Q: What does r2SCAN meta-GGA give for YbIr2Si2 (I4/mmm, #139)?
A: The states at the Fermi level per eV per atom of its element (Yb 5d) is 0.30, the states at the Fermi level per eV per atom of its element (Yb 4f) is 1.87, the states at the Fermi level per eV per atom of its element (Ir 5d) is 0.21 and the states at the Fermi level per eV per atom of its element (Si 3p) is 0.13.

Task: estimate the r2SCAN meta-GGA result for Mg2NiPt (I4/mmm, #139).
Answer: states at the Fermi level per eV per atom of its element (Ni 3d) 0.29 and states at the Fermi level per eV per atom of its element (Pt 5d) 0.092

Q: What does r2SCAN meta-GGA give for ErPtGe (Pnma, #62)?
A: The states at the Fermi level per eV per atom of its element (Er 5d) is 0.44, the states at the Fermi level per eV per atom of its element (Pt 5d) is 0.22, the states at the Fermi level per eV per atom of its element (Ge 4s) is 0.024 and the states at the Fermi level per eV per atom of its element (Ge 4p) is 0.34.

Task: estimate the r2SCAN meta-GGA result for Y2ScMg (Imm2, #44).
Answer: states at the Fermi level per eV per atom of its element (Y 4d) 1.18 and states at the Fermi level per eV per atom of its element (Sc 3d) 1.20

Q: What does r2SCAN meta-GGA give for Ce2TcNi3Si4 (P-4m2, #115)?
A: The states at the Fermi level per eV per atom of its element (Ce 5d) is 0.38, the states at the Fermi level per eV per atom of its element (Ce 4f) is 1.12, the states at the Fermi level per eV per atom of its element (Tc 4d) is 0.50, the states at the Fermi level per eV per atom of its element (Ni 3d) is 0.20 and the states at the Fermi level per eV per atom of its element (Si 3p) is 0.15.

Task: estimate the r2SCAN+rVV10 result for Ba8Rh3Pd (R-3m).
Answer: states at the Fermi level per eV per atom of its element (Ba 5d) 0.68, states at the Fermi level per eV per atom of its element (Rh 4d) 0.15 and states at the Fermi level per eV per atom of its element (Pd 4d) 0.045

Q: What does r2SCAN meta-GGA give for Cr2Pt9In (P4/mmm, #123)?
A: The states at the Fermi level per eV per atom of its element (Cr 3d) is 1.12, the states at the Fermi level per eV per atom of its element (Pt 5d) is 0.91, the states at the Fermi level per eV per atom of its element (In 5s) is 0.042 and the states at the Fermi level per eV per atom of its element (In 5p) is 0.092.

Q: What does r2SCAN meta-GGA give for SrNi2RuGa4 (R-3m, #166)?
A: The states at the Fermi level per eV per atom of its element (Sr 4d) is 0.47, the states at the Fermi level per eV per atom of its element (Ni 3d) is 0.51, the states at the Fermi level per eV per atom of its element (Ru 4d) is 0.72, the states at the Fermi level per eV per atom of its element (Ga 4s) is 0.037 and the states at the Fermi level per eV per atom of its element (Ga 4p) is 0.30.

Task: estimate the r2SCAN+rVV10 result for Tl2Np2PuS6 (C2/m, #12).
Answer: states at the Fermi level per eV per atom of its element (Tl 6s) 0.002, states at the Fermi level per eV per atom of its element (Tl 6p) 0.012, states at the Fermi level per eV per atom of its element (Np 6d) 0.057, states at the Fermi level per eV per atom of its element (Np 5f) 0.57, states at the Fermi level per eV per atom of its element (Pu 6d) 0.037 and states at the Fermi level per eV per atom of its element (Pu 5f) 0.91

Q: What does r2SCAN+rVV10 give for YTe (P63/mmc)?
A: The states at the Fermi level per eV per atom of its element (Y 4d) is 0.68, the states at the Fermi level per eV per atom of its element (Te 5s) is 0.005 and the states at the Fermi level per eV per atom of its element (Te 5p) is 0.044.

Q: What does r2SCAN meta-GGA give for PtV3O9 (C2/c, #15)?
A: The states at the Fermi level per eV per atom of its element (Pt 5d) is 0.46, the states at the Fermi level per eV per atom of its element (V 3d) is 0.37 and the states at the Fermi level per eV per atom of its element (O 2p) is 0.040.

Q: What does r2SCAN meta-GGA give for LaIn5 (Immm, #71)?
A: The states at the Fermi level per eV per atom of its element (La 5d) is 0.57, the states at the Fermi level per eV per atom of its element (La 4f) is 0.14, the states at the Fermi level per eV per atom of its element (In 5s) is 0.086 and the states at the Fermi level per eV per atom of its element (In 5p) is 0.28.